Crystal  Space group  Theory  Modulus of rigidity (G) [GPa]  Young's modulus E [GPa]
Zr₄C₃O  Pm3̄m, #221  r2SCAN meta-GGA  173  416
PaAu₂Sn  P6₃/mmc, #194  r2SCAN meta-GGA  30  83